First-principles data

one-shot HSE06 on r2SCAN+rVV10 orbitals and geometries gives a free-standing (001) slab of polar orthorhombic (Pca21) ZrO2 with 6 cation layers (bulk polarization along c, both surfaces with 1 H2O adsorbed apiece per 27 Å² cell, surface polarity assigned as cleaved) (remark: the same calculation in r2SCAN+rVV10 missed its lab check; the film left that phase as it relaxed, and what it became depends on the search; rough, as the bare film leaves this phase) an energy change from the bare film (per H2O taken up, negative if favorable) of -1.478 eV.